* orthorhombic W4V4Ti3ScB8C4 [Pmm2, no. 25]: r2SCAN volume 10.1 Å³/atom